Calculated properties

We ran PBEsol on Na3TeO3F3 (space group R3) (at 3 GPa) (remark: without LO-TO splitting) and found that its highest-frequency Γ mode without LO–TO splitting is 781 cm-1.
We ran r²SCAN+D3(BJ) on Ca2GaAl (space group R3m) (remark: doubtful: differences from other cells or methods may come from unequal k-meshes, smearings or other settings; without LO-TO splitting) and found that its highest-frequency Γ mode without LO–TO splitting is 353 cm-1.